First-principles data

r2SCAN gives ScZnKTe₃ (Cmmm, #65) a formation energy of -1.15 eV per atom.
LDA predicts that MoGa₄Ca₃O₁₂ (Ia-3, #206) has a formation energy of -2.62 eV per atom.
r²SCAN+U predicts that Bi2NiMnO6 (R3) has a formation energy of -1.50 eV per atom.
vdW-DF3-opt2 gives PbGe₂S₃ (Cmc2₁, #36) a formation energy of -0.39 eV per atom.
r2SCAN predicts that Ga₂ZnGeO₆ (Pna2₁, #33) has a formation energy of -1.89 eV per atom.
r2SCAN predicts that Ir₂Mg₂Sr (I4/mmm, #139) has a formation energy of -0.29 eV per atom.
r2SCAN predicts that GaAsP₂O₈ (C2, #5) has a formation energy of -2.06 eV per atom.
r2SCAN predicts that Ce₂AsON (P3m1, #156) has a formation energy of -2.26 eV per atom.
r2SCAN predicts that Li25Lu6Ir5 (P4/mmm) has a formation energy of -0.28 eV per atom.
r2SCAN predicts that PtAu2Al6 (I4/mmm) has a formation energy of -0.65 eV per atom.
r²SCAN+D4 predicts that Zr₂Se (P6₃/mmc, #194) has a formation energy of -1.03 eV per atom.
r²SCAN+rVV10 gives GaZnSbTe (R3m, #160) a formation energy of -0.34 eV per atom.
r²SCAN+rVV10 predicts that ZrHfSeS₅ (Pm, #6) has a formation energy of -1.38 eV per atom.
r²SCAN+U gives CoCu₂Li₂O₅ (C2/m, #12) a formation energy of -1.31 eV per atom.
r²SCAN+D3 gives SbAsBr₆ (R3, #146) a formation energy of -0.55 eV per atom.
r²SCAN+rVV10 gives LiZn2 (P63/mmc) a formation energy of -0.08 eV per atom.